Computed values

Q: What does rev-vdW-DF2 give for subsurface B interstitial in Cu(100) (1.7 B atoms/nm², most stable site up to 2.15 Å deep) (remark: a host atom moved far off its site; metastable, as a structure with a displaced host atom lies lower)?
A: The h_B above the clean-surface top atomic plane is -0.63 angstrom, the shortest B–Cu distance is 1.95 angstrom and the partial charge on B from Bader analysis is -0.20 e.

Q: What does DFT (r2SCAN) give for an O atom (of a hydroxyl; neighbours In at 2.17 Å (which has 6 O), In at 2.40 Å (5 O), In at 2.47 Å (6 O); H at 0.972 Å; 0.97 Å from the defect) at an O vacancy holding two H (charge +2; as one H on metal and a hydroxyl; the missing O was bonded to 2 In and 1 Ga; nearest metals Ga at 1.8 Å, In at 2.3 Å, In at 2.9 Å, In at 3.7 Å and Ga at 3.7 Å) in a-In-Ga-O (cation ratio In:Ga = 1:1) (remark: not checked against measurements; a learned potential made the glass; without the cell's charged background, about 0.2 eV higher per unit of positive charge; with the core hole its sign may differ)?
A: The initial-state ΔBE(O 1s) vs. the O mean in the defect-free film is 0.65 eV and the ΔEB(O 1s, initial state) with respect to the same site in the defect-free cell is 0.94 eV.

Q: What does ωB97M-V//ωB97X-D3(BJ) give for the gas-phase ligand exchange TaBr5 + GeH4 → TaHBr4 + GeH3Br (remark: not checked against measurements)?
A: The enthalpy of the singlet transition state relative to the separated reactants at 298 K is 78.1 kJ/mol.

Task: estimate the PBEsol ΔSCF on HSE06 geometries result for a Si atom (bonded to 3 O at 1.63 to 1.65 Å and 1 N at 1.71 Å; 0.0 Å from the defect's centre; 1.0 Å into the amorphous Si3N4 from the interface) at a regular Si atom (as a self-trapping site) (charge -2; 1.0 Å into the amorphous Si3N4 from the interface) in a stack of SiO2 film on Si3N4 (remark: atoms' shifts narrowly missed their lab check; one small model of the interface; a lower structure may be missing; the frozen core made Si's shifts 12% too large in test molecules).
Answer: silicon 2p binding energy minus its average over the interior of the amorphous Si3N4 lacking the defect -0.44 eV, Si 2p binding energy shift due to initial-state effects, relative to the line averaged over the interior of the amorphous Si3N4 before the defect is introduced -0.90 eV and ΔBE(Si 2p), final-state component, w.r.t. avg. BE inside defect-free a-Si3N4 0.46 eV

Task: estimate the RPBE//rev-vdW-DF2 result for the conversion of Al(CH3CH(CH2)CH3)2 and RuF5 into Al(CH3CH(CH2)CH3)2F and RuF4 (all adsorbed) on the aluminum-terminated (100) face of RuAl (remark: this method puts whole depositions too far uphill).
Answer: surface reaction energy ΔE, each adsorbate in its own cell -2.44 eV

Task: estimate the LAK on r2SCAN geometries result for a Ga atom (bonded to 5 O at 1.83 to 2.01 Å) in amorphous Ga2O3 (defect-free, quenched sample 5) (remark: such values missed their lab check; a learned potential made the glass).
Answer: ⁷¹Ga quadrupolar coupling constant C_Q -8.4 MHz

Task: estimate the hybrid DFT (HSE06) result for an O–Al defect pair (O_C–Al_Si) in 4H-silicon carbide (4H polytype, charge 0, spin 1/2, on the hexagonal site of C and the quasi-cubic site of Si, about C1 symmetry, nucleus: Si with 3 C at 1.85 to 1.86 Å, with the most spin).
Answer: Voronoi spin population of the atom 0.451 electrons, s-orbital spin population in the atom's PAW sphere 0.042 electrons, p-orbital spin population in the atom's PAW sphere 0.194 electrons and d-projected spin magnetization within the atom's PAW sphere -0.001 electrons

Task: estimate the HSE06 (partly with r2SCAN force constants) + T-matrix result for As incorporated on the O sublattice in cubic magnesium oxide (MgO) (space group Fm-3m, #225) (neutral, 1 unpaired electron) (remark: not checked against measurements; leaves out scattering by the defect's spin or reorientation).
Answer: lowest resonance frequency of phonon scattering from scattering phase shifts, sharp and broad resonances alike 4.4 THz

Q: What does binary-encounter-Bethe (BEB) theory on G0W0 levels//ωB97X-D3(BJ) give for gaseous AlF3(PMe3) (name: trifluoro(trimethylphosphine)aluminium) (remark: not checked against measurements)?
A: The electron ionization (EI) cross-section peak energy is 86 eV.

Q: What does r2SCAN on r2SCAN+rVV10 geometries give for a C atom (in CO; bonded to O, and to Rh of the surface) of reacted Cr(CO)6 (split into C4CrO4 (on Rh) and 2 × CO (on Rh)) on bare (111)-oriented rhodium surface (coverage 1.01 per nm²) (remark: other products may be lower)?
A: The Q_Bader of C (ground state) is 1.00 e, the Bader charge of C with the core hole (hole charge included) is 0.32 e and the increase in the adsorbate's Bader electron population with the core hole (an overestimate of the charge transfer) is 1.12.

Task: estimate the ωB97X-D3(BJ) result for the transition state of the gas-phase protolysis Ti(NH2)Cl3 + NH3 → Ti(NH2)2Cl2 + HCl (singlet path).
Answer: absolute frequency of the imaginary mode 663 cm-1 and sum of Hirshfeld charges on the atoms of the first reactant -0.12 e

Task: estimate the DFT (r2SCAN) result for an O–Mg defect pair (O_As–Mg_Ga) in zinc-blende gallium arsenide (space group F-43m, #216) (charge 0, atom: O with 2 Ga at 1.97 Å and 1 Mg at 2.00 Å, part of the defect).
Answer: QTAIM atomic charge of O in the ground state -1.30 e

Q: What does DFT (PBEsol) give for one adsorbed V atom on the bare (10-10) surface of GaN (remark: the same calculation in r2SCAN+rVV10 missed its lab check on metal adatoms; the adatom is metastable, as it's lower once it enters or rearranges the surface; functionals disagree on its spin)?
A: The E_ads (vs. isolated atom, negative = bound) is -3.938 eV.

Q: What does rev-vdW-DF2 give for the reaction ZrCpCl3* + AlI3* → ZrCpCl2* + AlClI3* on Al-terminated D023-ZrAl3(110) (remark: the saddle has no imaginary mode on a rigid slab; the saddle is mainly another motion than the bond's breaking; further bonds break past the saddle)?
A: The breaking Zr-Cl bond distance at the TS is 2.68 angstrom, the Cl–Al distance in the transition state, forming bond is 3.25 angstrom, the Q_ads^TS (Bader, net) is -2.33 e and the ΔZPE‡ (forward) is 0.00 eV.

Q: What does harmonic transition-state theory on rev-vdW-DF2 give for the reaction MoH2Cp2* → MoH2(cyclo[CCHCHCHCH])(Cp)* + H* on Mo(321) precovered with 6.6 CO per nm² (1.67 nm² cell) (remark: this method missed its lab check on clean surfaces' barriers; the barrier may be too low, as DFT didn't follow the whole path; DFT didn't follow the whole path; may be too fast, as any rise to the separated fragments isn't counted)?
A: The log10 γ (reaction probability per gas-phase collision with the surface, no blocking by the layer, 300 °C) is 0.0.

Q: What does rev-vdW-DF2 give for NH3 adsorbed on Ir(211) with an F precoverage of 12.8 nm⁻² (1.09 nm² cell) (remark: the layer rearranges into a higher form than its reference, and a lower one may exist)?
A: The net atoms-in-molecules (AIM) charge of the adsorbate is 0.38 e, the ΔWF on adsorption is 0.00 eV and the highest-frequency harmonic mode of the adsorbate is 3333 cm-1.